Simulation summary

YScCu2Ga2 [P-3m1] by LDA -> density of states within about 0.2 eV of the Fermi level 0.507 states/eV per atom
ScCu₄Zn [F-43m] by rev-vdW-DF2 -> theoretical band gap 0.00 eV
Zn7S4TeSe2 [Cm] by r²SCAN+SOC (remark: doubtful: it includes the strain energy of another functional's geometry) -> formation energy -0.86 eV/atom
SrMgCdN₂ [I4mm] by PBEsol -> lowest optical phonon at the zone centre (negative if imaginary) -178.3 cm⁻¹
Ru5Ga [Cmmm] by N12 -> density of states within about 0.2 eV of the Fermi level 1.266 states/eV per atom
InSb-IV [Cmcm], +1.2% uniaxial strain along [001] by r2SCAN -> density of states within about 0.4 eV of the Fermi level 0.379 states/eV per atom, energy relative to the unstrained cell 0.477 meV/atom, uniaxial stress, positive in tension 0.369 GPa
MgHfPtZn [F-43m] by r2SCAN (remark: without LO-TO splitting) -> highest zone-center phonon frequency 271 cm-1
HfNb₂Pt [P4₂/mmc] by PBEsol -> elastic constant C33 359.7 GPa, elastic constant C44 69.92 GPa, Poisson's ratio (Hill average) 0.299, longitudinal speed of sound in a polycrystal 4.965 km/s, transverse speed of sound in a polycrystal 2.657 km/s, elastic Debye temperature 339.9 K
Sr₃CaSe₈ [P2], +2.4% uniaxial strain along [001], other dimensions held by HSE06 -> mean distance to the nearest neighbour 2.661 Å, shortest distance from Se to its first shell of neighbours 2.410 Å, longest distance from Se to its first shell of neighbours 2.416 Å
ScAs₃S₆ [R3m] by r²SCAN+D3(BJ) -> hole mass (harmonic mean over directions) 0.934 m_e
Mg₃Zn₄S₅Se₂ [R3m] by PBEsol -> formation energy -0.99 eV/atom
GaAl₄As₂Sb₃ [I-4m2] by PET-OMAD-S (machine-learned potential) -> bulk modulus 54 GPa
MgHg₃S₄ [P3m1], +4.5% shear strain between [1-100] and [0001] by PBEsol (remark: without LO-TO splitting) -> highest zone-center phonon frequency 337 cm-1
TiPt₄Al [Cmmm] by PBEsol (remark: without LO-TO splitting) -> highest zone-center phonon frequency 361 cm-1
TiMo3 [P4/mmm] by PBEsol -> resistivity from phonons at 300 K (in the basal plane) 6.931 μΩ cm, resistivity from phonons at 300 K (along c) 6.673 μΩ cm, electron-phonon coupling constant λ 0.372, electrons' mean free path at 300 K 10.14 nm
Sc₂STeSe [P2/m] by MVS -> hole mass (harmonic mean over directions) 0.428 m_e